DFT results

[self-consistent phonons (a learned potential corrected by r²SCAN, on DFT's structure as the potential relaxed it when warm)] Ag2TaNbO6 in P4/mmm, temperature: 300: lowest static frequency in the superlattice at 300 K by SCPH in a potential corrected to r2SCAN = -46 cm⁻¹, static frequency of the softest mode that doubles the cell at 300 K by SCPH in a potential corrected to r2SCAN = -46 cm⁻¹, static frequency of the lowest optical mode at Γ at 300 K by SCPH in a potential corrected to r2SCAN = 41 cm⁻¹, static frequency of the lowest optical mode at Γ, if it's polar, at 300 K by SCPH in a potential corrected to r2SCAN = 41 cm⁻¹, anharmonicity σ, with zero-point motion, at 300 K by SCPH in a potential corrected to r2SCAN = 0.47, volume at 300 K by SCPH in a potential corrected to r2SCAN = 12.40 Å³ per atom